Lu<sub>3</sub>TaO<sub>7</sub> in C222<sub>1</sub>, lead replacing lutetium (7-fold site), 1-in-12 replacement / HSE06 / energy of substitution: 7.9 eV
TaW<sub>2</sub>N<sub>3</sub> in P3m1, oxygen replacing nitrogen (site 3 of 6), 1-in-24 replacement / LDA / electronic density of states near the Fermi level (within about 0.4 eV): 0.612 states/eV per atom
SrLa5In4 in P4/mmm / optPBE-vdW / electronic density of states near the Fermi level (within about 0.4 eV): 1.127 states/eV per atom
La<sub>4</sub>CuZn in P4/mmm, (110) surface plane, 10.5 Å thin film / vdW-DF3-opt1 / electronic density of states near the Fermi level (within about 0.2 eV): 1.299 states/eV per atom
chalcopyrite AgAlS<sub>2</sub> in I-42d, palladium replacing aluminum, 1-in-8 replacement / r²SCAN+D3(BJ)-ATM / energy of substitution: 4.3 eV
ZnGa<sub>2</sub>Po<sub>3</sub>Te in Cm / HSE06 (remark: doubtful: it includes the strain energy of another functional's geometry) / formation energy referenced to the Fmm2 phases of ZnGa<sub>2</sub>Po<sub>4</sub> and ZnGa<sub>2</sub>Te<sub>4</sub>: 0.827 meV atom⁻¹
Mg2MnBr6 in P-31m / LDA / magnetic moment per atom: 0.6 μB per atom
Ti<sub>3</sub>Ta<sub>4</sub>NbC<sub>4</sub> in P3m1, zirconium replacing niobium, 1-in-4 replacement / MACE-MPA-0 (machine-learned potential) / energy of substitution: 0.0 eV
La2Pd2SiAs in P-6m2, (11-20) surface, 4.3 Å film / PBEsol / surface energy σ: 1.3 J/m²
Pt<sub>5</sub>SSe<sub>8</sub>Te in P3m1, neutral platinum vacancy (site 5 of 5), supercell size: 45 atoms / optB88-vdW / electronic density of states near the Fermi level (within about 0.4 eV): 0.309 states/eV per atom
Cs<sub>6</sub>Na<sub>3</sub>Ir<sub>3</sub>O<sub>2</sub>Cl<sub>16</sub> in P-1, widely separated impurity pair / PET-OMat-S (machine-learned potential) / pair interaction energy (negative = attractive): -0.036 eV
L12-ordered CoPt<sub>3</sub> / HSE12s / electronic density of states near the Fermi level (within about 0.4 eV): 0.518 states/eV per atom / electron spin polarization in an energy window around E<sub>F</sub>: -7.23 % / largest local spin magnetic moment μ<sub>spin</sub>: 2.662 μ_B [experimental value: ordered moment = 1.64 μB (Cu3Au type, for Co, atomically ordered)]
TaMn2Ge in P4/mmm, Pb substituting for Ta, 1 in 8 / LDA / electronic density of states near the Fermi level (within about 0.4 eV): 0.941 states/eV per atom / net μ<sub>spin</sub> per cell: 8.358 μ_B / largest local spin magnetic moment μ<sub>spin</sub>: 0.603 μ_B
Y<sub>2</sub>GeAs, (010) thin film, thickness ≈ 11 Å, indices referred to the ordered cell, Lu substituted for the outermost Y / HSE06 / electronic density of states near the Fermi level (within about 0.2 eV): 0.262 states/eV per atom
Nb6FeAs2 in P31m / AM05 / electronic density of states near the Fermi level (within about 0.4 eV): 0.717 states/eV per atom
YBiSe in P4/nmm, (100) surface plane, 10.6 Å thin film / TASK / work function: 4.4 eV
Ca<sub>3</sub>N<sub>2</sub> in P-3m1, (10-11) surface plane, 14.8 Å thin film / PBEsol / calculated smallest valence-to-conduction band gap at the same k-point: 1.163 eV [experimental value: bulk Ca3N2 (α, anti-bixbyite, Ia-3): band gap = 1.55 eV]
Ca2Pd3Sb2 in C2/m, (100) surface, 5.0 Å film / HISS (remark: doubtful: it includes the strain energy of another functional's geometry) / surface energy σ: 0.8 J/m²
Th2Tl2Au2Se5S in Amm2 / PBE0 / median of the energy distribution of optical transitions: 5.683 eV
Ba2ThAg2Se5 in C2/m / r2SCAN / direction-averaged hole mass m<sub>h</sub> (harmonic mean): 0.578 m_0
Mn<sub>2</sub>Ta<sub>2</sub>O<sub>7</sub> in C2/m, hafnium replacing tantalum, 1-in-6 replacement / r2SCAN (remark: not the ground state) / length of lattice vector a: 6.612 angstrom / lattice constant b: 8.876 angstrom / unit-cell parameter c: 5.350 angstrom / ⟨d⟩ from the doped site to its 4 NNs: 1.970 angstrom / change in cell volume per atom: -1.185 %
Ru<sub>2</sub>CuAl<sub>3</sub> in P4/nmm, neutral interstitial boron, supercell size: 24 atoms / r2SCAN / electronic density of states near the Fermi level (within about 0.4 eV): 0.337 states/eV per atom
HfTiPd4 in Cmmm / RPA@r²SCAN / formation energy referenced to the I4/mmm phases of TiPd<sub>2</sub> and HfPd<sub>2</sub>: -0.062 meV atom⁻¹
K<sub>2</sub>Cu<sub>3</sub>Se<sub>4</sub>O<sub>12</sub> in P-1, neutral selenium vacancy (site 1 of 2), supercell size: 42 atoms / HSE06 / calculated HOMO-LUMO energy gap ΔE<sub>HL</sub>: 2.039 eV / net μ<sub>spin</sub> per cell: 6 μ_B / largest local spin magnetic moment μ<sub>spin</sub>: 0.788 μ_B